With LAK on r2SCAN geometries, we obtain for an O atom (neighbours Ga at 1.83 Å (which has 3 O), Zn at 1.98 Å (4 O), In at 2.17 Å (6 O); 3.24 Å from the defect) at an O vacancy (charge +1; the missing O was bonded to 2 In and 2 Ga; nearest metals Ga at 1.8 Å, Ga at 1.9 Å, In at 2.2 Å, In at 2.4 Å and Ga at 3.5 Å) in amorphous In-Ga-Zn-O (In:Ga:Zn = 3:2:1) (remark: a learned potential made the glass; this form is never the stable one in HSE06) a net s spin on the atom (in its PAW sphere) of 0.004 electrons and a net p spin on the atom (in its PAW sphere) of 0.064 electrons.